trigonal Se₆Sn₂Ta (P3̄m1)
functional: optB88-vdW
formation energy: -0.4 eV/atom

tetragonal CoFeMnNi₉ (P4mm)
functional: PET-OMat-S (machine-learned potential)
shear modulus (Hill average): 92.59 GPa
Young's modulus (Hill average): 236.2 GPa
elastic constant C11: 248.8 GPa
elastic constant C12: 137.8 GPa
elastic constant C13: 139.0 GPa
elastic constant C33: 248.9 GPa

monoclinic As₃Ga₄In₄P₅ (Cm)
functional: PBE+D3
remark: doubtful: it includes the strain energy of another functional's geometry
formation energy: -0.3 eV/atom

ScGaO3 (Pm-3m)
functional: DFT (PBEsol)
remark: without LO-TO splitting
highest zone-center phonon: 665 cm-1

hexagonal AlCd₂InO₅ (P6₃/mmc)
functional: r2SCAN meta-GGA
electron effective mass: 0.23 m_e

tetragonal Si₁₁Sn (P4̄m2), ε_biax = +3% in the (001) plane
functional: r2SCAN meta-GGA
volume: 22 Å³/atom

CaSrSn2O6 (P4/mmm), at 4 GPa
functional: DFT (PBEsol)
lattice constant a: 5.674 Å
lattice constant c: 4.010 Å
density: 5.930 g/cm³
mean distance to the nearest neighbour: 2.170 Å
shortest distance from Sn to its first shell of neighbours: 2.005 Å
longest distance from Sn to its first shell of neighbours: 2.006 Å

orthorhombic AuBr₃CsCu (Ama2)
functional: DFT (PBE)
electron effective mass: 0.68 m_e

Al5P4As (R3m)
functional: PET-MAD-S 1.6+D3(BJ) (machine-learned potential)
elastic constant C44: 41.14 GPa

orthorhombic CrLiNaO₄ (Cmcm), under +4.5% shear between [001] and [100]
functional: optB88-vdW
energy relative to the unstrained cell: 2.353 meV/atom
shear stress: 1.313 GPa

Cu2MnSn (Cmcm), -2.25% biaxial strain in the (100) plane
functional: WC
calculated band gap: 0.0 eV

cubic AuMgPbY (F4̄3m), ε_biax = +1% in the (001) plane
functional: SevenNet-0 (machine-learned potential)
energy relative to the unstrained cell: 0.239 meV/atom
mean in-plane stress, positive in tension: 0.187 GPa